Calculated properties

Within r2SCAN+rVV10, the aluminum tantalum tungsten oxide AlTaWO6 [Cmmm, no. 65] is found to have a shear modulus of 124 GPa and a Young's modulus of 321 GPa.

Within r2SCAN meta-GGA, L12 TaCo3 [Pm-3m, no. 221] is found to have a largest atomic moment of 0.84 μB, a magnetisation of 0.45 T, a size of the spin polarisation at Fermi level of 92 % and a lead of parallel spins over the best other order of 24 meV per magnetic atom.

ZnWN2 [P63/mmc] was studied in r2SCAN meta-GGA, where its shear modulus equals 108 GPa and its Young's modulus equals 289 GPa.

Within r2SCAN+U, nickel dioxide [I41/amd, no. 141] is found to have a formation energy of -0.45 eV/atom.

Within r2SCAN+rVV10, Mo2Te3Se [P63/mmc, no. 194] is found to have a density of 7.37 g/cm³, an energy above competing phases of 9 meV/atom and a cohesive energy of 4.11 eV/atom.

the strontium palladium titanium oxide SrPd3Ti4O12 [Im-3, no. 204] (elements: metals) was studied in HSE06 hybrid DFT, where its energy of the cheapest swap of two unlike atoms equals 1.62 eV.

Within r2SCAN+U, the silver molybdenum oxide Ag6Mo2O9 [R-3m, no. 166] is found to have a computed least direct gap of 0.61 eV.

Gd2O2(CO3) [Cmcm] was studied in HSE06 hybrid DFT, where its computed band gap equals 5.84 eV.